First-principles data

| formula | case | method | remark | initial-state contribution to the O 1s binding energy shift from the average over O atoms in the defect-free film [eV] | O 1s binding energy shift without final-state effects, relative to the same atom in the absence of the defect [eV] |
|---|---|---|---|---|---|
| amorphous-phase InGaZnO4 | O atom (bonded to 3 In and 1 Ga; 2.65 Å from the defect) at an O vacancy holding one H (charge +1; as H on metal; the missing O was bonded to 2 In and 1 Zn; nearest metals In at 2.0 Å, In at 2.2 Å, Zn at 2.6 Å, Ga at 3.4 Å and Ga at 3.6 Å) | DFT (r2SCAN) | not checked against measurements; a learned potential made the glass; includes a lasting rearrangement of the glass; without the cell's charged background, about 0.2 eV higher per unit of positive charge; with the core hole its sign may differ | 0.25 | 0.13 |